Calculated properties

1. atomic Al adsorbed on Rh(211) precovered with 5.6 Al per nm², 1.07 nm² cell: rev-vdW-DF2 sum of net atomic Bader charges over the adsorbate 1.05 e, Δφ on adsorption -0.14 eV, highest unscaled harmonic adsorbate frequency ω$_{max}$ 292 cm⁻¹
2. amorphous In-Zn oxide (In:Zn = 5:1), metal atom (of those within 4 Å) whose 1s level changes most at an O vacancy (charge +2): LAK on r2SCAN geometries (remark: such values missed their lab check, which had only other elements; a learned potential made the glass; some sites aren't minima in HSE06; some sites include a lasting rearrangement of the glass) mean magnitude of the ¹¹⁵In quadrupolar coupling constant C_Q over 28 sites where that atom is In 254 MHz, unsigned quadrupolar coupling C_Q of the ¹¹⁵In nucleus, lowest value among 28 sites where the species is In 89 MHz, max abs(C_Q) for ¹¹⁵In over 28 sites where that atom is In 488 MHz, 1σ variation over 28 In sites in the unsigned ¹¹⁵In NMR quadrupolar coupling C_Q 90 MHz, average magnitude of C_Q = e²qQ/h for ¹¹⁵In over the 6 sites with In–O coordination number 4 335 MHz, average magnitude of C_Q = e²qQ/h for ¹¹⁵In over the 18 sites with In–O coordination number 5 234 MHz
3. adsorbed OH on a bare α-Al$_{2}$O$_{3}$ (1$\bar{1}$02) surface, 0.82 intact molecules per nm²: rev-vdW-DF2//r2SCAN+rVV10 (remark: not checked against measurements; the gap nearly closes, so it's sensitive to the cell and method) adsorption energy (negative if bound) -1.93 eV
4. the gas-phase dissociative electron attachment e⁻ + Ru(CO)(tBu-dad) → Ru(CO)⁻ + tBu-dad, tBu-dad: 1,4-di-tert-butyl-1,4-diazabutadiene: B2GP-PLYP-D3(BJ)//ωB97X-D3(BJ) (remark: not checked against measurements; a ground state's spin is unsure; spin-contaminated) minimum energy thermochemically required for the reaction at 0 K 2.13 eV